ωB97X-D3(BJ) run on the gas-phase abstraction Co(tmeda)Cl2 + CH3 → Co(CH3N(CH2)CH2CH2N(CH3)CH3)Cl2 + CH4, tmeda: tetramethylethylenediamine finished: reacting C-H bond length in reactant 1 = 1.10 Å, Mayer bond order (MBO) of the reactive C–H bond in the first reactant = 0.95, net charge on the Co atom in reactant 1 by Hirshfeld partitioning = 0.26 e, Hirshfeld (stockholder) charge on the carbon atom at the site of reaction in the first reactant = -0.06 e
r2SCAN on r2SCAN+rVV10 geometries run on hydroxylated wurtzite ZnO(0001), with 5.6 bridging OH per nm², surface Zn atom (bonded to 4 O; 1.3 Å below the adsorbate-free surface's top heavy atom; one of 3 alike) beside intact adsorbed SiHCl3, coverage 0.92 per nm² (remark: the slab has an unscreened polarization field; at best metastable, as a reacted form is lower; a bond of the surface opens) finished: Bader effective charge of zinc in the ground state = 1.29 e, Bader charge of Zn with the core hole (hole charge included) = 1.85 e, initial-state ΔBE(Zn 2p3/2) range across like atoms (max − min) = 0.13 eV
harmonic transition-state theory on RPBE//rev-vdW-DF2 run on the reaction Mo((CH3)3CN)2(N(CH3)2)2* → Mo((CH3)3CN)2(N(CH3)2)* + N(CH3)2* on Mo(321) precovered with 5.4 Al per nm², 1.67 nm² cell (remark: may be too fast, as any rise to the separated fragments isn't counted) finished: log10 of the reaction probability per gas-surface collision at 300 °C = -21.3
r2SCAN run on F_O defect in a-Ga-Zn-O (Ga/Zn = 1/1), per-site values, averaged (remark: a learned potential made the glass; not checked against measurements; some of its traps are shallow in r2SCAN, and may ionise in a larger cell) finished: charge-state transition level (+/-) under the CBM = -0.45 eV
r2SCAN+rVV10 run on bare W(110), gain peak (mostly the antisymmetric deformation of CH3 bonded to C) in the infrared difference spectrum (after less before, reacting groups only, field normal to the surface, 20 cm-1 line width) of the step EtSH → SEt* + H* (EtSH dissociates at a bond to H), 1.1 nm² cell (remark: not checked against measurements; the product may have lower forms) finished: IR band strength gained per cell, quoted for a single line with the same peak height = 3.4 km/mol
ωB97M-V/SMD//B3LYP-D4 with no outer waters run on [Ce(HSO4)(H2O)8]3+ cation in aqueous media, tricapped trigonal prismatic, singlet, ligand bound by 1 sulfuryl O, protonated at sulfuryl O; ligand, in any protonation state: sulfate finished: E_HOMO = -11.307 eV, E_LUMO (possibly a diffuse state) = -3.624 eV, solvation energy from a continuum solvent model = -2066.7 kJ mol⁻¹, μ about the COM = 35.95 D
HSE06 run on wurtzite GaN (P63mc), Ge on Ga's site next to interstitial N, charge +1, spin 1/2, about C1 symmetry, nucleus: N with 4 Ga at 1.93 to 1.96 Å, 2.83 Å from the atom with the most spin finished: net p-electron spin within the atom's projector augmented-wave sphere = 0.027 electrons
r2SCAN+rVV10 run on silicon-rich hydrogenated amorphous silicon nitride (SiN:H) with 13% H (modelled as Si52N56H16), reaction Si-Si + HCl → Si-Cl + H-Si of one molecule with one Si-Si bond, at one 2.43 Å bond picked for a low transition state, with the attacked Si bonded to 3 N and 1 Si, and the leaving Si to 1 H, 2 N and 1 Si at angles of 106°, 110° and 117° to the bond (remark: the glass is a bond-switching model; the highest of 2 saddles; the attacked bond doesn't fully break; a higher saddle may lie on the way) finished: zero-point correction to ETS, with the free gas and the empty glass as reference = -0.01 eV
rev-vdW-DF2 run on low-cristobalite SiO2(101) (single-silanol coverage: 4.9 nm⁻²), band of the rock of CH3 bonded to Si (mixed with the antisymmetric Si-C stretch of CH3 bonded to Si; the 2nd highest in wavenumber of 3 such; 2 modes per cell) at the reacting site before the step O-SiMe3* + ZnEt2 → O-ZnEt* + SiMe3Et (earlier: SiMe3(NMe2) binds at O-H and loses NMe2 as HNMe2), lateral cell size 1.6 nm² (remark: such values missed their lab check in r2SCAN+rVV10) finished: intensity-weighted band center in the harmonic approximation = 748 cm-1
HSE06-D3(BJ)//r2SCAN+rVV10 run on (0001) surface of fluorinated α-Al2O3, 15.3 F atoms/nm², reaction Al* + 3 F* + CH3SH(g) → Al vacancy + AlF2(SCH3)(g) + HF(g) at a top Al atom (originally bonded to 3 O and 3 F), lateral cell area of 1.37 nm² (remark: r2SCAN+rVV10 missed its lab check on which materials etch) finished: energy of the overall reaction per atom removed = 5.23 eV
B3LYP-D4/C-PCM run on fifth transition state in the aqueous cleavage of the Si-N bond of Si(NH2)2(OH)-NH2 (a cluster model of silicon nitride) by HF with H3PO4, 3 further explicit waters, etchant at 1 mol/L, its parts already together, associative path; at this point: 2 H transfers finished: interatomic distance r(Si-N) for the bond to the departing group = 1.956 Å, imag. freq. (abs. value) = 614 cm-1
rev-vdW-DF2 run on surface reaction RuCl2(CO)3_ads → RuCl(CO)3_ads + Cl_ads on Ru(0001) with 3.9 × 10¹⁴ cm⁻² of preadsorbed Cl, simulation cell of 1.02 nm² in the surface plane (remark: this method missed its lab check on clean surfaces' barriers; any barrier to entering the layer is left out) finished: ETS relative to the gas-phase reactant = -3.83 eV